First-principles data

Si: the Si(001) surface with 1 C, 2 Si and 2 H added, structure 4456b7 was studied in r2SCAN meta-GGA, where its energy referenced to the starting point equals -3.53 eV.